monoclinic MgZrTiO<sub>5</sub> in Cm, #8, neutral Ti vacancy defect (Vac<sub>Ti</sub>) (site 2 of 2), relative to the pure elements, supercell of 48 atoms / PBEsol / formation energy 12.31 eV
antifluorite lithium oxide, (311)-oriented surface, film 9.7 angstroms in thickness / LDA / ionization energy 4.51 eV
monoclinic SrSn<sub>2</sub>Te<sub>3</sub> in C2/m, #12, (010)-oriented surface, film 20.5 angstroms in thickness / r2SCAN+SOC / surface energy 0.44 J/m²
tetragonal MgTaPt<sub>2</sub> in P4/mmm, #123 / PBEsol / density of states within about 0.2 eV of the Fermi level 0.367 states/eV per atom / mean Fermi velocity 6.459 10⁵ m/s / shear modulus (Hill average) 96.05 GPa / Young's modulus (Hill average) 244.4 GPa / elastic constant C11 344.7 GPa / elastic constant C12 81.35 GPa
Co6AgCu in C2/m, neutral Ag-on-Co antisite (next to 3 Ag, 8 Co and 1 Cu), 32-atom cell / PBEsol / mean outward shift of the defect site's first shell of neighbours 0.084 Å / largest shift of a host atom 0.137 Å
rhombohedral Ni<sub>3</sub>AuBi<sub>8</sub> in R-3, #148 / HSE06 / calculated band gap 0.00 eV
rhombohedral In<sub>3</sub>GaAs<sub>3</sub>Sb in R3m, #160, neutral In-on-Sb antisite (In<sub>Sb</sub>), 32-atom simulation cell / r2SCAN / mean outward shift of the defect site's first shell of neighbours 0.004 Å / largest shift of a host atom 0.050 Å
orthorhombic MgTiPd<sub>2</sub> in Cmmm, #65 / PBEsol+DMFT / largest lasting moment of a d shell in the paramagnet 0.375 μB / largest instantaneous moment of a d shell 1.674 μB / mass enhancement of the quasiparticles 1.298